amorphous In-Zn oxide (In:Zn = 1:3), Zn atom (bonded to 4 O; 3.87 Å from the defect) at interstitial H (charge -1; as a hydroxyl; nearest metals Zn at 2.6 Å, In at 2.7 Å, In at 2.8 Å, Zn at 2.9 Å and Zn at 2.9 Å) / LAK on r2SCAN geometries (remark: such values missed their lab check; a learned potential made the glass; it may ionize in a larger cell; metals trap two of the electrons, and in HSE06 such forms are almost never as stable as charge +1) / ⁶⁷Zn quadrupolar coupling constant C_Q: -25.7 MHz